DFT results

According to LAK with a full core hole on r2SCAN geometries, an O atom (neighbours Zn at 1.91 Å (which has 4 O), Ga at 1.94 Å (5 O), In at 2.06 Å (5 O)) in amorphous InGaZnO4 of low density (5.53 g/cm³) (defect-free, quenched sample 1, 1 eV broadening, energy scale calibrated to ZnO's measured peak) (remark: not checked against measurements; a learned potential made the glass) has an O K-edge absorption intensity at the top of peak 1 of 5 (as a cross section) of 0.81 Mb, an O K-edge absorption cross section at the 2nd of 5 peaks of 0.92 Mb, an O K-edge XANES peak cross-section (peak 3 of 5) of 0.53 Mb, a maximum cross-section of the 4th of 5 peaks in the O K-edge absorption spectrum of 0.38 Mb and a maximum cross-section of the 5th of 5 peaks in the O K-edge absorption spectrum of 0.42 Mb.